Formula  Symmetry  System  Theory  Result
Sc5O2 (510)  C2/c, monoclinic  O termination above 5 Sc  r²SCAN  change in distance of the outermost O atoms from the slab midplane on relaxation -1.61 angstrom
Cs2PtH6 (110)  Fm-3m, cubic  2 H termination above Cs2PtH2  r²SCAN  change in distance of the outermost H atoms from the slab midplane on relaxation -0.12 angstrom